Simulation summary

formula, method, remark, transition-state Ru–C bond length for the bond being broken [Å], "rigid-slab imaginary frequency at the first-order saddle point, given as a positive number [cm-1]", net atomic Bader charges summed over the adsorbate in the transition state [e], zero-point vibrational energy correction to the forward reaction barrier [eV]
the reaction Ru(C2H5)Cp(CO)2* → Ru(C2H5)(CO)2* + (Cp)* on Ru(0001), rev-vdW-DF2, DFT didn't follow the whole path, 2.19, 50, -0.88, -0.10